At the HSE06+D3 level, TlCuAl₂Te₄ (Amm2, orthorhombic) shows a formation energy from the elements of -0.4 eV atom⁻¹.

According to r2SCAN, Cs₄Sb₂O₅ (Amm2, orthorhombic) has a formation energy from the elements of -1.6 eV atom⁻¹.

According to r2SCAN, RhPt4SnP (P4/mmm) has a formation energy from the elements of -0.5 eV atom⁻¹.

At the r2SCAN+rVV10 level, CaCuP (P63/mmc) shows a formation energy from the elements of -1.0 eV atom⁻¹.

According to r2SCAN, ErNiC2 (Amm2) has a formation energy from the elements of -0.5 eV atom⁻¹.

At the r2SCAN+rVV10 level, AgSb2Te4 (R3m) shows a formation energy from the elements of 0.0 eV atom⁻¹.

In the lab, MgTl (Pm-3m) shows a formation enthalpy of -12 kcal/mol (298 K). At the r2SCAN level, MgTl (R-3m) shows a formation energy from the elements of 0.0 eV atom⁻¹.

At the rev-vdW-DF2 level, Ba2LaN2 (R-3m) shows a formation energy from the elements of -0.9 eV atom⁻¹.

At the r2SCAN+rVV10 level, HgThTe₄ (P4/nbm, tetragonal) shows a formation energy from the elements of -0.6 eV atom⁻¹.

At the r2SCAN level, CsZnInF₆ (Imma, orthorhombic) shows a formation energy from the elements of -2.8 eV atom⁻¹.

At the r2SCAN level, Dy₆Cu₁₆Al₇ (Fm-3m, cubic) shows a formation energy from the elements of -0.4 eV atom⁻¹.

At the PBE level, CaGdPd (P-62m, hexagonal) shows a formation energy from the elements of -0.5 eV atom⁻¹.

According to r2SCAN+rVV10, ScSiCl (P4/nmm) has a formation energy from the elements of -1.4 eV atom⁻¹.

According to r2SCAN, ScSbO₄ (I4₁md, tetragonal) has a formation energy from the elements of -2.5 eV atom⁻¹.

At the r2SCAN level, Cd₄Al₆O₁₂S (I-43m, cubic) shows a formation energy from the elements of -2.6 eV atom⁻¹.

According to r2SCAN+rVV10, TlOBr (Pmmn, orthorhombic) has a formation energy from the elements of -0.7 eV atom⁻¹.

According to r2SCAN+rVV10, V₂CP MAX phase (P6₃/mmc, hexagonal) has a formation energy from the elements of -0.8 eV atom⁻¹.

According to r2SCAN, Sc₂NF₃ (Pn-3m, cubic) has a formation energy from the elements of -3.2 eV atom⁻¹.

According to r2SCAN+rVV10, K3Na3Tb2Cl12 (Ia-3d) has a formation energy from the elements of -2.4 eV atom⁻¹.

At the PBEsol level, Th₂ZrIr₃Sn₃ (Amm2, orthorhombic) shows a formation energy from the elements of -0.8 eV atom⁻¹.

At the r2SCAN+rVV10 level, Ba₂TeF₂ (I4/mmm, tetragonal) shows a formation energy from the elements of -3.4 eV atom⁻¹.

According to r2SCAN+rVV10, LaTaO₂F₄ (P6₃/m, hexagonal) has a formation energy from the elements of -3.9 eV atom⁻¹.

According to HSE06+D3, TlGeON (Pca21) has a formation energy from the elements of -0.7 eV atom⁻¹.

At the r2SCAN level, Y₃Cu₂Al₇ (R-3m, rhombohedral) shows a formation energy from the elements of -0.5 eV atom⁻¹.